| Crystal | System | Method | Remark | E(pre-reaction complex) − E(empty glass) − E(free molecule) [eV] |
|---|---|---|---|---|
| amorphous As2Se3 | reaction Se-Se + HF → Se-F + H-Se of one molecule with one Se-Se bond, at one 2.33 Å bond picked as typical, with the attacked Se bonded to 1 Se and 1 As, and the leaving Se to 1 Se and 1 As at an angle of 103° to the bond | r2SCAN+rVV10 | not checked against measurements; a learned potential made the glass | -0.52 |
| Zn₂SiO₄ in the amorphous state | reaction Zn-O + H2 → Zn-H + H-O of one molecule with one Zn-O bond, at one 2.01 Å bond picked for a low product, with the attacked Zn bonded to 5 O, and the leaving O to 1 Si and 2 Zn at angles of 95° and 140° to the bond | rev-vdW-DF2 on r2SCAN+rVV10 geometries | not checked against measurements; a learned potential made the glass; the search is unsure in glasses with a metal | -0.04 |
| amorphous GeSe2 | reaction Se-Se + HBr → Se-Br + H-Se of one molecule with one Se-Se bond, at one 2.35 Å bond picked as typical, with the attacked Se bonded to 1 Se and 1 Ge, and the leaving Se to 1 Se and 1 Ge at an angle of 91° to the bond | r2SCAN+rVV10 | not checked against measurements; a learned potential made the glass; includes a lasting rearrangement of the glass | -0.27 |
| amorphous Si₄₂C₁₀O₆₄ cell representing H-free SiOC with 9 at.% C | reaction Si-C + H2S → Si-SH + H-C of one molecule with one Si-C bond, at one 1.93 Å bond picked as typical, with the attacked Si bonded to 2 O and 2 C, and the leaving C to 4 Si at angles of 108°, 111° and 127° to the bond | rev-vdW-DF2 on r2SCAN+rVV10 geometries | not checked against measurements; the glass is a bond-switching model | -0.41 |